Ti3Co13 in No. 187
functional: MACE-MPA-0 (machine-learned potential)
E_f: -0.16 eV/atom

NbMoAl6 in No. 123
functional: hybrid DFT (HSE06)
DOS within ~0.2 eV of E_F: 0.317 states/eV per atom

Ba2Co3P3 in No. 71
functional: DFT (r2SCAN)
total magnetic moment per atom: 0.46 μB per atom

AgIn2PSe2 in No. 119
functional: DFT (r2SCAN)
lattice constant a: 4.201 Å
length of lattice vector c: 18.54 Å
ρ_calc: 5.343 g cm⁻³
mean nearest-neighbour distance: 2.593 Å

ThTlAuSe3 in Cmcm
functional: Hartree-Fock
strong-absorption edge at α = 10 × 10⁴ cm⁻¹: 7.909 eV
reflectance at 589 nm: 13.58 %
index of refraction at 589 nm: 2.167
absorption index k at 589 nm: 0.000
index of refraction at 193 nm: 2.575
absorption index k at 193 nm: 0.000

D022 NbAl3 in I4/mmm
functional: LAK
DOS within ~0.2 eV of E_F: 0.137 states/eV per atom

wurtzite magnesium selenide, -0.75% [11-20] uniaxial strain
functional: PET-MAD-S 1.6 (machine-learned potential)
mean atomic volume: 26.3 Å³/atom

ordered Cd0.5Hg0.5Se in No. 122
functional: hybrid DFT (HSE06)
calculated E_g (direct): 0.650 eV

ordered Nb0.75Ta0.25Co in No. 123
functional: MACE-MPA-0 (machine-learned potential)
remark: doubtful: it relaxed to a cell whose proportions differ from the given one's by over 8%
wavenumber of the lowest-lying optical phonon at the Brillouin zone centre (negative if imaginary): 52.35 cm⁻¹

W4Se5Te3 in Cm, +1.2% uniaxial strain along [010]
functional: DFT (LDA)
remark: doubtful
CBM effective mass: 0.55 mₑ

P in Pa-3, at 6 GPa
functional: PBEsol+D3(BJ)
calculated bandgap: 0.00 eV
expt.: P (black phosphorus) at ambient pressure: band gap = 0.3 eV (multilayer)

Tl4CsH5 in No. 166
functional: vdW-DF3-opt2
DOS within ~0.2 eV of E_F: 0.159 states/eV per atom

strontium orthostannate in No. 14
functional: hybrid DFT (HSE06)
mean atomic volume: 16.6 Å³/atom

C6H14AgN4O12 in No. 2, (001) plane strained biaxially by +1%
functional: rVV10
total energy per atom referenced to zero strain: 0.278 meV/atom
mean biaxial stress (tension positive): 0.479 GPa

PbZn2O3 in No. 71
functional: HSEsol
CBM effective mass: 0.81 mₑ

CsScS2 in R-3m
functional: LAK
CBM effective mass: 0.55 mₑ

Ta3Ti3WIr5 in Cmm2, at 2.5 GPa
functional: r2SCAN+rVV10+SOC
DOS within ~0.4 eV of E_F: 0.603 states/eV per atom

NpSO5, two-dimensional crystal, both in-plane lattice constants changed by +3.6%
functional: hybrid DFT (HSE06)
E_vac − E_CBM: 5.46 eV

HgMg3Se3Te in No. 156
functional: DFT-PBEsol
E_f: -0.90 eV/atom

TlSe-type In0.5Ga0.5Te
functional: DFT-PBEsol
E_f: -0.27 eV/atom

ordered ZnSe0.2Te0.8 in No. 82
functional: DFT-PBEsol
Debye temperature Θ_D from the average sound velocity: 233.0 K

cubic cesium lead bromide in No. 221, uniaxially strained by -4.5% along [001], zero transverse strain
functional: DFT (r2SCAN)
calculated bandgap: 1.69 eV

Cd2BeS2Se in No. 44
functional: DFT (r2SCAN)
mean atomic volume: 22.3 Å³/atom

alpha-quartz GeO2 in P3121
functional: HLE17
remark: doubtful
directionally averaged hole effective mass (harmonic mean): 5.064 mₑ